Simulation summary

DFT-r2SCAN predicts that a Zn atom (bonded to 4 O; 2.35 Å from the defect) at interstitial H (charge +1; as a hydroxyl; nearest metals Ga at 2.2 Å, Zn at 2.3 Å, Zn at 2.4 Å, In at 3.1 Å and Ga at 3.1 Å) in underdense amorphous InGaZnO4 of density 4.75 g/cm³ (remark: such values missed their lab check; a learned potential made the glass; includes a lasting rearrangement of the glass) has a quadrupole coupling C_Q of ⁶⁷Zn of 12.1 MHz and a field-gradient asymmetry η of 0.87.
DFT-r2SCAN predicts that a Zn atom (bonded to 4 O; to 5 O without the defect; 2.58 Å from the defect) at an O vacancy (charge 0; the missing O was bonded to 1 In and 3 Zn; nearest metals In at 1.5 Å, Zn at 1.8 Å, Zn at 1.9 Å, Zn at 2.6 Å and Zn at 3.0 Å) in amorphous InGaZnO_x (In/Ga/Zn molar ratio 5/1/6) (remark: such values missed their lab check; a learned potential made the glass) has a quadrupole coupling C_Q of ⁶⁷Zn of 10.6 MHz and a field-gradient asymmetry η of 0.35.
HSE06 on r²SCAN geometries gives a Zn atom (with a share of the trapped electrons; neighbours O at 1.90, 1.94 and 1.99 Å; nearest metal In at 2.66 Å; 2.36 Å from the defect) at interstitial H (charge -1; as a hydroxyl; nearest metals Zn at 2.4 Å, Zn at 2.4 Å, In at 2.5 Å, In at 2.6 Å and Zn at 3.4 Å) in a-InZnO (In:Zn = 1:3) (remark: such values missed their lab check; a learned potential made the glass; it may ionize in a larger cell; metals trap two of the electrons, and in HSE06 such forms are almost never as stable as charge +1) a quadrupole coupling C_Q of ⁶⁷Zn of 35.3 MHz and a field-gradient asymmetry η of 0.18.